First-principles data

At the RPBE at r²SCAN's lattice level, a complex of a carbon dopant on an oxygen site and a zirconium dopant on a hafnium site (C<sub>O</sub>–Zr<sub>Hf</sub>) in m-HfO<sub>2</sub> (charge +4, at a 3-fold site of O, C1 symmetry, local vibrational mode: the 2nd highest of 3, mainly a stretch of O-C) (remark: its lab check passed, but had no case like this) shows a harmonic vibrational frequency of 1158 cm-1.
According to r²SCAN+rVV10, the reaction Si-Si + H2O → Si-OH + H-Si of one molecule with one Si-Si bond in hydrogenated amorphous silicon (a-Si:H) containing 10% hydrogen (H<sub>12</sub>Si<sub>108</sub> supercell) (at one 2.43 Å bond picked for a low transition state and for a low product, with the attacked Si bonded to 4 Si, and the leaving Si to 4 Si at angles of 62°, 91° and 119° to the bond) (remark: a learned potential made the glass; some cells of the glass have a lower form) has a zero-point vibrational energy correction for the pre-reactive complex with respect to the separated molecule and glass of 0.04 eV and a zero-point energy correction to the reaction energy (relative to the free gas and the empty glass) of 0.00 eV.
At the RPBE level, CeO<sub>2</sub> in Fm-3m (cubic fluorite phase, [110] tensile loading, zero lateral and shear stresses) shows a true axial stress σ<sub>t</sub> under 1% tensile strain of 1.24 GPa, a true axial stress σ<sub>t</sub> under 2.5% tensile strain of 2.93 GPa, a true axial stress σ<sub>t</sub> under 5% tensile strain of 5.32 GPa, a true axial stress σ<sub>t</sub> under 7.5% tensile strain of 7.26 GPa, a true axial stress σ<sub>t</sub> under 10% tensile strain of 8.81 GPa and a true axial stress σ<sub>t</sub> under 12.5% tensile strain of 10.0 GPa.
At the HSE06 level, a complex of an aluminum dopant on a gallium site and a fluorine interstitial (Al<sub>Ga</sub>–F<sub>i</sub>) in InGaZnO<sub>4</sub> in P2/m (Ga and Zn ordered in rows, charge 0, spin 1/2, about C1 symmetry, nucleus: Zn with 5 O at 1.96 to 2.20 Å, 2.2 Å from the atom with the most spin) shows a ⁶⁷Zn quadrupolar coupling constant C<sub>Q</sub> of -8.03 MHz, an EFG asymmetry parameter η of 0.42, a Voronoi spin population of the atom of -0.001 electrons, a l = 0 projected spin population in the atom's PAW sphere of -0.005 electrons, a l = 1 component of the spin population in the atom's PAW sphere of -0.006 electrons and an integrated d spin density inside the atomic PAW sphere of 0.010 electrons.
According to HSE06 on r²SCAN geometries, a Ga atom (neighbours O at 1.87, 1.88, 1.88, 1.99 and 2.07 Å; nearest metal Ga at 2.86 Å; 2.16 Å from the defect) at an O vacancy (charge +1; the missing O was bonded to 4 Ga; nearest metals Ga at 1.8 Å, Ga at 2.2 Å, Ga at 2.2 Å, Ga at 2.3 Å and Ga at 3.4 Å) in amorphous-phase Ga<sub>2</sub>O<sub>3</sub> (remark: a learned potential made the glass; this form is never the stable one in HSE06) has a site-projected s spin magnetisation (PAW sphere) of 0.002 electrons, a p contribution to the atom's net spin in its projector augmented-wave (PAW) sphere of 0.002 electrons and a d contribution to the atomic spin moment inside the PAW sphere of 0.003 electrons.
At the r²SCAN-D4//ωB97X-D3(BJ) level, the gas-phase dissociative ionization e⁻ + GaMe(OiPr) → GaMe + OiPr⁺ (rearranged) + 2 e⁻ (remark: not checked against measurements) shows a thermochemical onset at 0 K of 8.12 eV.
According to HSE06 on r²SCAN geometries, an O atom (bonded to 1 In and 2 Zn at 1.90 to 2.09 Å) in amorphous In-Ga-Zn oxide (In:Ga:Zn = 2:1:3) (defect-free, quenched sample 2) (remark: such values missed their lab check; a learned potential made the glass) has a ¹⁷O NMR quadrupolar coupling parameter C_Q of 3.30 MHz.
At the r²SCAN+rVV10 level, one NH3 molecule in vitreous SiO<sub>2</sub> (at the transition state in the bottleneck of one simulation cell, within a ring of 9 Si and 9 O, centered 1.99 Å from the nearest atom of the unperturbed glass, shortest contact H···O 2.14 Å) (remark: a learned potential made the glass; a lower path may be missing) shows a molecular Bader charge of 0.05 e, a maximum bond length in the molecule of 1.021 Å, a largest atomic displacement u<sub>max</sub> (glass atoms only) of 0.50 Å and a strain energy E<sub>strain</sub> of the host glass of 0.99 eV.
At the harmonic transition-state theory on RPBE//rev-vdW-DF2 level, the formation of tmm* and H* from CH<sub>3</sub>C(CH<sub>2</sub>)CH<sub>2</sub>* on the (10-11) surface of ruthenium (tmm: trimethylenemethane) shows a log10 of the forward rate constant in s⁻¹ at 200 °C of 7.5, a log10 of the forward rate constant in s⁻¹ at 300 °C of 8.4, a log10 of the forward rate constant in s⁻¹ at 400 °C of 9.0 and a log10 of the reverse rate coefficient in s⁻¹ per surface site at 300 °C, for unit coverages of the reacting species of 6.6.
According to RPBE + Boltzmann transport with electron-phonon scattering, CsCl-type ScZn (remark: the same calculation in r2SCAN missed its lab check) has a phonon-limited electrical resistivity at 295 K of 21.6 μΩ·cm and an electron mean free path λ at 295 K, from the ρλ product and the phonon-limited resistivity of 4.98 nm.
According to HSE06, an arsenic dopant on a boron site (As<sub>B</sub>) in c-BN (charge state +2) (remark: from a small supercell, whose images affect the defect strongly) has an isotropic on-site force constant of As of 55.6 eV/Å².
According to B2GP-PLYP-D3(BJ)//ωB97X-D3(BJ), the gas-phase dissociative electron attachment e⁻ + Si(iBu)F3 → SiF3 + iBu⁻ (remark: not checked against measurements) has a thermochemical onset at 0 K of 4.16 eV.
According to BEEF-vdW on rescaled rev-vdW-DF2 geometries, outward hopping of F at the Si termination of NiSi<sub>2</sub>(111) (2.0 at./nm² of F, subsurface-to-surface migration between the most stable sites, starting depth up to 2.58 Å) (remark: not checked against measurements; a whole plane shifted sideways, so it may depend on the slab's size; a lower route may have been missed) has an overall ΔE‡ (no ZPE correction) of 0.74 eV.
According to PBEsol on r²SCAN geometries, the (111) ESF in InSb in F-43m has an electron potential-energy step across the fault, towards the cation face of -0.003 eV.
According to rev-vdW-DF2, the band of the rock of CH3 bonded to Si (mixed with the antisymmetric Si-C stretch of CH3 bonded to Si; the 4th highest in wavenumber of 4 such; one mode per cell) at the reacting site after the step N-H* + SiMe3(NMe2) → N-SiMe2(NMe2)* + CH4 on β-Si3N4(0001) with 6.0 NH2 and 6.0 NH per nm² (1.5 nm² cell) (remark: such values missed their lab check in r2SCAN+rVV10; the product may have lower forms) has a harmonic frequency of 660 cm-1.
According to r²SCAN+rVV10, a free-standing (111) slab of polar orthorhombic (Pca21) ZrO<sub>2</sub> with 5 cation layers (P ∥ c, 5 H<sub>2</sub>O(ads) per face, 46 Å² cell) (remark: not checked against measurements) has a d_1,2 (cation layers numbered from the P+ surface) of 2.994 Å, a d_2,3 (cation layers numbered from the P+ surface) of 2.990 Å, a d_3,4 (cation layers numbered from the P+ surface) of 2.986 Å and a d_4,5 (cation layers numbered from the P+ surface) of 2.975 Å.